{"formula": "Ta1 W5", "sg": "C2/m, No. 12", "xc": "HSE06", "calculated bandgap energy [eV]": 0.0}
{"formula": "Ag1 Cr1 Ti2", "sg": "P4/mmm, No. 123", "xc": "MS0", "remark": "doubtful: it includes the strain energy of another functional's geometry", "heat of formation [eV atom⁻¹]": 0.0}
{"formula": "Co1 Mn1 Ni1 Se3", "case": "isolated sheet", "xc": "r²SCAN+rVV10", "remark": "doubtful", "E_vac − EF [eV]": 5.2}
{"formula": "Ba4 O3", "sg": "P4̄3m, No. 215", "case": "substitutional arsenic impurity at the oxygen site (AsO), 1 in 12", "xc": "r²SCAN", "lattice parameter a [angstrom]": 6.131, "mean distance between the dopant and its 4 nearest neighbours [angstrom]": 3.087, "volumetric strain based on volume per atom [%]": 3.475}